EuIr2Si2 (I4/mmm) by HSE06 -> magnetic moment per atom 1.40 μB per atom
orthorhombic CsCu2I3 (Cmcm) by optB86b-vdW -> calculated direct band gap 1.85 eV